Simulation summary

Q: What does DFT-r2SCAN give for Th7Rh3 (space group P63mc)?
A: The volumetric mass density is 11.76 g/cc, the energy above the lowest-energy combination of other phases is -9 meV atom⁻¹, the E_coh is 6.40 eV per atom and the density of states at the Fermi level is 1.05 per eV per atom.
Measurements on it find a density of 11.5 g/cm³ (D10_2, pycnometry).

Task: estimate the DFT-PBE result for Br3CsCu2 (space group Cmcm, #63).
Answer: volumetric mass density 4.42 g/cc, energy above the lowest-energy combination of other phases 5 meV atom⁻¹ and E_coh 2.78 eV per atom